Calculated properties

Calculations on Ni2AlO4 [Fd-3m] with r2SCAN yield a ΔHf of -1.9 eV per atom.
With r2SCAN, we obtain for tetragonal Al4SiO8 [P-4m2] a ΔHf of -3.2 eV per atom.
With HSEsol, we obtain for tetragonal Cu2ZnTiS4 [I-42m] a ΔHf of -0.9 eV per atom.
Calculations on Li4ThTe4 [P-3m1] with r²SCAN+D4 yield a ΔHf of -1.2 eV per atom.
Calculations on triclinic BaCaMgWN4 [P-1] with r2SCAN yield a ΔHf of -1.1 eV per atom.
With r2SCAN, we obtain for VW2O6 [P42/mnm] a ΔHf of -2.3 eV per atom.
With r2SCAN, we obtain for orthorhombic YTcRu [Amm2] a ΔHf of -0.3 eV per atom.
Calculations on Zn2Sn5As8 [P-42m] with r²SCAN+rVV10 yield a ΔHf of -0.2 eV per atom.